Computed values

silicon, nearest-neighbor Nᵢ–C_Si pair, charge 0, spin 1/2, about C1 symmetry, nucleus: Si with 4 Si at 2.36 to 2.45 Å, 3.37 Å from the atom with the most spin by hybrid DFT (HSE06) (remark: the isotropic part lacks core polarization) => ²⁹Si HFC Axx (principal value of smallest magnitude) -66.0 MHz, ²⁹Si principal hyperfine coupling constant (intermediate in magnitude) -72.6 MHz, ²⁹Si HF tensor principal value Aii (largest in magnitude) -76.6 MHz
missing O atom near the interface of Al₂O₃ on In₀.₅Ga₀.₅As(001) terminated by cations, 0.0 Å into the amorphous Al2O3 from interface 2, the lower cation-terminated (001) face of In0.5Ga0.5As against Al2O3, at a site bonded to 1 Al + 1 Ga + 1 In, Fermi level at the VBM of In0.5Ga0.5As, against O2 molecules by hybrid DFT (HSE06) (remark: one site in one model; not converged with the cell's size; not checked against measurements) => ΔHf (q = 0) 3.09 eV
[MgCl(OH)(H₂O)₄](aq), singlet state, octahedral geometry by ωB97M-V/SMD//B3LYP-D4 with no outer waters => HOMO eigenvalue -9.750 eV, LUMO level (possibly a diffuse orbital) 0.519 eV, continuum solvation energy -167.3 kJ mol⁻¹, electric dipole moment (μ) 6.43 D
Sb adatom on free-standing h-BN monolayer containing a four-atom nanopore (one N and its three nearest neighbours) with O in place of its 6 rim atoms by HSE06+rVV10 on r2SCAN+rVV10 geometries (remark: not checked against measurements; assumes that the spin changes freely) => penetration barrier through the sheet from the landing site 2.41 eV
gas-phase dissociative electron attachment e⁻ + AlMe(SiH3) → Al(SiH3) + CH3⁻ by CCSD(T)//ωB97X-D3(BJ) (remark: not checked against measurements) => thermochemical threshold Eth(0 K) 1.96 eV
CHCHCCH* + O* → CHCCHC* + OH* step on the (10-11) surface of Ru by rev-vdW-DF2 (remark: this method missed its lab check) => transition-state energy relative to the separately adsorbed reactants 1.42 eV
O-covered Mo(110) (0.50 ML, threefold sites, 2×1), C atom (bonded to 3 H and C) of intact adsorbed EtSH, adsorbed at a surface density of 0.89 × 10¹⁴ per cm² by PBEsol ΔSCF on r2SCAN+rVV10 geometries (remark: not checked against measurements; at best metastable, as a reacted form is lower; the hole is probably overscreened in this small cell) => core-level C 1s binding-energy shift (relative to C bonded to 3 H and C in gaseous EtSH, after adding the adsorbate-free surface's work function) -0.42 eV
clean (111) surface of copper, reaction benzaldehyde → C7H5O* + H* (by C-H scission), 0.88 nm² supercell, gas pressure 10 Pa by transition-state theory on rev-vdW-DF2//r2SCAN+rVV10 (remark: this method missed its lab check on sticking probabilities) => Arrhenius activation energy Ea with the adsorbed state as initial state, T = 250 °C 0.74 eV, log10 of the forward rate constant from the adsorbed state (s⁻¹) at 250 °C 7.0, log10 of the reverse rate constant in s⁻¹ at 250 °C 10.0, log10 of the reactive sticking probability at 250 °C -6.6
otherwise clean GaN(11-20) surface, reaction H2(g) + C2H5* → H* + C2H6(g) (exchange with a surface group; the molecule's H atom bonds to the surface group's C atom, and the rest of the molecule stays on the surface) at a surface Ga atom, adjacent N-H group, surface supercell of 1.14 nm² by rev-vdW-DF2//r2SCAN+rVV10 (remark: not checked against measurements) => reactant adsorption energy (negative if bound) -0.10 eV, energy change on going from the separated reactants to the separated products -0.07 eV, energy of the adsorbed products relative to the separated reactants, before desorption -0.36 eV, product desorption energy 0.29 eV
heavily bromine-doped β-Ga₂O₃ (C2/m) with dopants occupying 2.78% of the oxygen sites (1.6×10²¹ atoms/cm³), periodic array of neutral dopants, site beside 3 Ga (1 of them tetrahedral), at the undoped r2SCAN lattice, no spin-orbit coupling by LAK on r2SCAN geometries (remark: not checked against measurements; forms that distort the whole host were lower) => rigid-band EF − E_CBM of the pure host at equal electron concentration 1.339 eV, N(EF) of the undoped host with rigid bands filled to the same electron concentration 2.3e+21 per eV per cm³
gaseous SiF3(OSiH3), name: trifluoro(siloxy)silane by ωB97M-V without VV10//ωB97X-D3(BJ) (remark: not checked against measurements) => mean static electronic polarisability 7.47 Å³
gaseous OsO3F2⁻, doublet, anion of: difluorotrioxoosmium by ωB97X-D3(BJ) => length of the shortest bond between central Os and ligand O 1.697 Å, longest center-to-ligand Os–O distance 1.726 Å, distance between the central Os atom and a coordinating F atom 1.944 Å, ∠F–Os–F 179 °, narrowest F–Os–O angle 89 °, largest F–Os–O bond angle 90 °
adsorbed SiH₄ on TMS-capped α-cristobalite SiO₂(101), 2.4 O-TMS/nm² and 2.4 OH/nm², molecular adsorbate, areal density 0.61 nm⁻² by CCSD(T)-corrected RPA+rSE//r2SCAN+rVV10 (remark: not checked against measurements; one of several forms of this termination) => adsorption energy E_ads (negative = exothermic) -0.26 eV
zinc-blende GeSi (space group F-43m), interstitial P, ordered model, charge +1, no free-carrier scattering, 1e20 defects/cm³ by PBEsol (partly with r2SCAN force constants) + T-matrix and Boltzmann transport (remark: the same calculation in r2SCAN missed its lab check on dopants that give free carriers; from a small supercell, whose images affect the defect strongly; the real, disordered material conducts heat much less well; the force constants are rough) => average phonon-defect scattering rate at 0.5 THz due to force-constant changes only 0.0060 ns⁻¹, average phonon-defect scattering rate at 1 THz due to force-constant changes only 0.12 ns⁻¹, average phonon-defect scattering rate at 1.5 THz due to force-constant changes only 1.4 ns⁻¹, average phonon-defect scattering rate at 2 THz due to force-constant changes only 95 ns⁻¹, average phonon-defect scattering rate at 3 THz due to force-constant changes only 86 ns⁻¹, average phonon-defect scattering rate at 4 THz due to force-constant changes only 140 ns⁻¹
amorphous In-Ga-Zn oxide (In:Ga:Zn = 2:1:2), Zn atom (bonded to 4 O; 3.68 Å from the defect) at an O vacancy (charge +2; the missing O was bonded to 1 Ga and 3 Zn; nearest metals Ga at 2.1 Å, Zn at 2.2 Å, Zn at 2.3 Å, Zn at 2.7 Å and Zn at 3.2 Å) by DFT (r2SCAN) (remark: not checked against measurements; a learned potential made the glass; includes a lasting rearrangement of the glass; without the cell's charged background, about 0.2 eV higher per unit of positive charge; with the core hole its sign may differ) => ΔEB(Zn 1s, initial state) with respect to the pristine-film Zn average 0.14 eV, initial-state Zn 1s core-level binding energy shift relative to the same atom in the defect-free structure 0.10 eV
β-silicon carbide, Ge_Si, zero net charge by PBEsol (partly with r2SCAN force constants) + T-matrix (remark: not checked against measurements) => ν_res for phonon scattering 6.0 THz
amorphous In-Zn oxide (In:Zn = 1:1), O atom (neighbours Zn at 1.93 Å (which has 4 O), Zn at 1.99 Å (4 O), In at 2.10 Å (6 O), In at 2.24 Å (6 O)), defect-free, quenched sample 4 by DFT (r2SCAN) (remark: not checked against measurements; a learned potential made the glass) => ΔEB(O 1s, initial state) with respect to the pristine-film O average 0.40 eV
OSiO* → SiO* + O* on the Al-terminated Al₃Ta(110) surface by harmonic transition-state theory on optB88-vdW//rev-vdW-DF2 (remark: the same calculation in rev-vdW-DF2 missed its lab check on barriers; the surface itself rearranges; only an estimate, as no saddle converged) => decadic logarithm of the forward rate coefficient in s⁻¹ at 200 °C 7.6, decadic logarithm of the forward rate coefficient in s⁻¹ at 300 °C 8.7, decadic logarithm of the forward rate coefficient in s⁻¹ at 400 °C 9.4, common logarithm of the rate constant of the back reaction in s⁻¹ per site, at 300 °C and unit coverages 13.1
rock salt-type ZnO:Cd (41.7% of cations), zero pressure, one Zn₂₈Cd₂₀O₄₈ SQS by DFT (PBEsol) (remark: not checked against measurements) => a-axis length 4.473 Å
niobium trialuminide (space group I4/mmm), complex of one Nb atom on an Al site and one Al vacancy, Strukturbericht D0_22 by RPBE + transition-state theory with r2SCAN vibrations (remark: the same calculation in r2SCAN missed its lab check on diffusion in compounds; uses lower magnetic states in which it wasn't relaxed) => log₁₀(Dd / cm² s⁻¹) of the defect itself at 300 °C, perpendicular to the c axis -13.9
Ti5Si3 (space group P63/mcm), Ti-Si divacancy by DFT (r2SCAN) (remark: not checked against measurements; uses lower magnetic states in which it wasn't relaxed) => activation volume of migration in the basal plane -0.8 Å³, in-plane attempt frequency ν* (Vineyard), basal plane 16 THz, magnitude of the imaginary frequency at the saddle point for basal-plane migration 4.4 THz
Fe–Re pair (neutral atoms, isolated), lowest state identified, atoms colliding head-on, vs. initial relative kinetic energy by scalar-relativistic PBE0 (remark: not checked against measurements) => minimum internuclear distance at a collision energy of 300 eV 0.845 Å, minimum internuclear distance at a collision energy of 1000 eV 0.640 Å, minimum internuclear distance at a collision energy of 3000 eV 0.4648 Å
SiCl₂N(CH₃)₂* dissociation to N(CH₃)₂* + SiCl₂* over the Ru/Si-terminated CsCl-type RuSi(110) slab by rev-vdW-DF2 (remark: not checked against measurements) => reaction energy with each species adsorbed separately 0.72 eV
wurtzite-type GaN with calcium substituted on 16.7% and niobium on 8.33% of the cation sites, zero external stress, random alloy modelled by one Ga₃₆Ca₈Nb₄N₄₈ SQS, no domain walls by DFT (LDA) (remark: not checked against measurements) => piezoelectric tensor element e33 1.19 C/m², piezoelectric tensor element e31 -0.46 C/m², piezoelectric tensor element e15 -0.33 C/m², substrate-clamped piezoelectric coefficient (e31,f) -0.99 C/m²
the reaction Ru(CH2C(CH)CH2)* → Ru* + CH2C(CH)CH2* on Al-terminated RuAl(100) by rev-vdW-DF2 => stretched Ru-C bond length in the TS geometry (bond breaking) 2.73 Å, rigid-slab imaginary frequency at the first-order saddle point, given as a positive number 99 cm^-1, net Bader charge of the adsorbate at the transition state -3.55 e, zero-point energy correction to the forward activation energy 0.00 eV
MoO₂Cl₂/hydroxylated m-HfO₂(-111), OH density 2.3 nm⁻² terminal and 2.3 nm⁻² bridging, molecular adsorbate, areal density 0.76 nm⁻² by HSE06-D3//r2SCAN+rVV10 (remark: not checked against measurements) => adsorption energy E_ads (negative = exothermic) -2.44 eV
InGaZnO₄ in a low-density amorphous state at 5.53 g/cm³, In atom (bonded to 5 O; to 6 O without the defect; 2.64 Å from the defect) at an O vacancy holding one H (charge -1; as H on metal; the missing O was bonded to 2 In and 1 Ga; nearest metals Ga at 2.0 Å, In at 2.6 Å, In at 2.9 Å, Ga at 2.9 Å and Zn at 3.3 Å) by LAK on r2SCAN geometries (remark: such values missed their lab check, which had only other elements; a learned potential made the glass; metals trap two of the electrons, and in HSE06 such forms are almost never as stable as charge +1) => C_Q(¹¹⁵In) 222 MHz
adsorbate-free GaAs(001)-β2(2×4), reaction Ga(C2H5)3(g) → Ga(C2H5)2* + C2H5* (dissociative adsorption; Ga(C2H5)2 goes to the As atom and C2H5 to the Ga atom) at a threefold atom at the trench's edge and the dimer atom that it bears (bare Ga and bare As), 2.55 nm² surface cell by r2SCAN+rVV10 => zero-point energy correction to the adsorption energy before reaction 0.04 eV, ΔZPE of reaction (separated reactants → product) 0.02 eV
gas-phase dissociation Se(NH2)(OiPr)⁺ → Se(OiPr)⁺ + NH2 by ωB97M-V//ωB97X-D3(BJ) (remark: not checked against measurements; the ion is at best metastable) => E_diss at 0 K 3.01 eV
antipolar orthorhombic ZrO₂ (Pbca) with 12.5 cat.% La, 6.25 cat.% Ge and charge-compensating oxygen vacancies (3.12% of O sites), zero pressure, one Zr₂₆La₄Ge₂O₆₂ SQS by r2SCAN+rVV10 (remark: not checked against measurements; the polar phase is strongly distorted; a more distorted form of the stress-free polar phase is lower; the antipolar phase is strongly distorted) => energy difference from the polar Pca2_1 phase, E − E(Pca2_1) -5.8 meV per formula unit
gaseous PMe2(OtBu), name: (tert-butoxy)dimethylphosphine by PBE0-D3(BJ)//ωB97X-D3(BJ) (remark: not checked against measurements) => vertical ionization potential 8.08 eV, IP_ad 7.30 eV
reaction NbF₂Cl₂(g) → NbFCl₂(g) + F(g) by B2GP-PLYP-D3(BJ)//ωB97X-D3(BJ) (remark: not checked against measurements) => 0 K bond dissociation energy 5.57 eV